DFT results

Ca₂AgCu₃P₄ (P-4m2, tetragonal), Sb dopant on a P site (Sb_P) (site 3 of 3), doped with 25% antimony | r²SCAN | spectral reflectance at 589 nm: 31.81 % | refractive index at 193 nm: 1.409 | Im(ñ) at 193 nm: 1.908
Y₆Rh₂Al₅InGe₄ (Amm2, orthorhombic) | HSE (remark: doubtful: it includes the strain energy of another functional's geometry) | E_f: -1.00 eV atom⁻¹
Ba₃Fe₂SnO₉ (P4/mmm, tetragonal) | HSE | average DOS within approximately ±0.4 eV of the Fermi level: 0.074 states/eV per atom | spin polarization around the Fermi energy: 91.89 % | largest local spin magnetic moment μ_spin: 3.712 Bohr magnetons
CuTi₂Te₄ (I4₁/amd, tetragonal), In dopant on a Cu site (In_Cu), on 1 of 4 sublattice sites | HSE (remark: doubtful: the cells may be in different spin or electronic states, so their differences needn't come from the stated change) | average DOS within approximately ±0.4 eV of the Fermi level: 0.160 states/eV per atom | spin polarization around the Fermi energy: 57.15 % | net spin magnetic moment per cell: 6.014 Bohr magnetons | largest local spin magnetic moment μ_spin: 0.946 Bohr magnetons
Nb10Si7 (P-31m), As substituting for Si (6-fold site), 1 in 14 | PET-MAD-S 1.6 (machine-learned potential) | substitutional energy: -0.23 eV
Mo7W2Ir3Pt3Al9 (P1) | GGA-PBEsol | cell volume per atom: 14.9 Å3/atom
Ag2CdSnS2Se2 (Fmm2), Br substituting for S, 1 in 8 | r²SCAN | substitutional energy: 0.33 eV
Mg₃HfCo₈ (P3m1, trigonal), Ir dopant on a Co site (Ir_Co) (site 2 of 4), on 1 of 24 sublattice sites | PBEsol+DMFT | maximum dynamically screened moment of a d shell in the paramagnetic state: 0.466 Bohr magnetons | maximum equal-time d-shell moment: 1.480 Bohr magnetons
MgScCuZn (F-43m, cubic) | r²SCAN | average DOS within approximately ±0.4 eV of the Fermi level: 0.473 states/eV per atom
(0 1 0)-oriented K₂Li₂ThS₄ surface (C2/m, monoclinic), t_film = 8.2 Å | HSE | mean NN distance: 2.546 Å | z_max − z_min of the slab's atomic positions: 6.636 Å | smallest interatomic separation: 2.280 Å
BeZnSe₂ (Pmc2₁, orthorhombic) | GW (G0W0 from r2SCAN) | calculated largest eigenvalue gap in the neighborhood of the Fermi level: 3.708 eV | calculated occupied-unoccupied gap: 3.708 eV
L10 NbIr, Ag dopant on a Nb site (Ag_Nb), on 1 of 16 sublattice sites | r²SCAN | average DOS within approximately ±0.4 eV of the Fermi level: 0.776 states/eV per atom
Sc₄AuCu₂Ga (R-3m, rhombohedral), Pt dopant on an Au site (Pt_Au), on 1 of 4 sublattice sites | r²SCAN | average DOS within approximately ±0.4 eV of the Fermi level: 0.648 states/eV per atom
(1 1 1)-oriented Co₆BSn₂ surface (Fm-3m, cubic), t_film = 8.6 Å | r²SCAN | work function φ: 4.41 eV
InGaP2 (P-4m2), neutral P-on-In antisite (site 1 of 2), 32-atom cell, from the pure elements | AM05 (remark: doubtful: it includes the strain energy of another functional's geometry) | defect formation energy: 2.04 eV
(1 0 0)-oriented barite-type KBF₄ surface, t_film = 13.0 Å | HSE | calculated smallest direct gap: 9.151 eV
BaPdGe₂ (R-3m, rhombohedral) | r²SCAN | a: 4.308 Å | lattice parameter c: 17.85 Å | crystal density: 6.757 g/cm3 | mean NN distance: 2.782 Å | smallest interatomic separation: 2.594 Å
(10-11)-oriented Fe₄Ni surface (R-3m, rhombohedral), t_film = 8.4 Å | MACE-MPA-0 (machine-learned potential) | E_surf: 2.29 J/m²
Rb2P2MnS6 (P21/c), (010) surface, 12.2 Å film | DFT-LDA | largest local spin magnetic moment μ_spin: 4.675 Bohr magnetons
(0001)-oriented Sr₃As₂ surface (P-3m1, trigonal), t_film = 6.7 Å | HSE | electron affinity: 1.66 eV
(1 0 0)-oriented LaPdGa₂Si surface (Imm2, orthorhombic), t_film = 8.4 Å | HSE | work function φ: 4.03 eV
CsK₃Sc₂In₂O₈ (C2/m, monoclinic) | SevenNet-l3i5 (machine-learned potential) | transverse elastic wave velocity in the polycrystal: 3.025 km/s | Debye temperature from elastic constants: 403.9 K
MnCo₂Ga₄ (P4/mmm, tetragonal), neutral B interstitial (Bᵢ), 28 atoms per supercell | r2SCAN+rVV10 | average DOS within approximately ±0.4 eV of the Fermi level: 0.455 states/eV per atom | largest local spin magnetic moment μ_spin: 3.223 Bohr magnetons
Ru₂Co₄NiPtAl₈ (I4/mmm, tetragonal) | PET-OMat-S (machine-learned potential) | transverse elastic wave velocity in the polycrystal: 3.619 km/s | Debye temperature from elastic constants: 514.9 K